[PBEsol+D3(BJ)] CsKCd2P2 [P-3m1], (11-20) surface, 4.4 Å film: theoretical direct gap E_g,dir = 1.061 eV
[r²SCAN] BaPtTeO6 [P312]: theoretical direct gap E_g,dir = 2.656 eV
[HSE06] SrInAlTe4 (strontium indium aluminum telluride), thin film exposing the (100) face, ~12 Å thick, indexed on the ordered crystal's axes: theoretical direct gap E_g,dir = 2.048 eV
[r2SCAN+D3(BJ)-ATM] Ga2AlAsSe3(010) surface [No. 8], 7.7 Å thin film (remark: doubtful: the cells may differ in a second way, such as a distortion that only some of them made, so their differences needn't come from the stated change): theoretical direct gap E_g,dir = 2.193 eV
[PBEsol] NaNiO6I [No. 149]: theoretical direct gap E_g,dir = 1.363 eV
[HSE06+D3] YSiTe3 [P-31m], sheet, 2 layers: theoretical direct gap E_g,dir = 1.758 eV, harmonic average of the effective mass of holes over crystal directions = 0.250 m0
[r²SCAN] Ba2MgH6 [Fm-3m], (111) surface, 18.4 Å film: theoretical direct gap E_g,dir = 3.133 eV
[TASK] CoAsO4 [No. 12], freestanding sheet, number of layers: 1: theoretical direct gap E_g,dir = 1.948 eV
[HSE06] Zn3Se2Te(10-10) surface [No. 186], 10.6 Å thin film: theoretical direct gap E_g,dir = 2.198 eV
[HSE06] Cs2PdH4 [P42/mnm], (100) surface, 9.2 Å film: theoretical direct gap E_g,dir = 3.962 eV
[LDA] KNa2P (potassium sodium phosphide), thin film exposing the (110) face, roughly 8 angstroms thick, using the ordered phase's crystallographic axes, outermost sodium atoms replaced by lithium: theoretical direct gap E_g,dir = 0.253 eV
[HSE06@PBE] Hg4TeSO8 [No. 3]: theoretical direct gap E_g,dir = 2.590 eV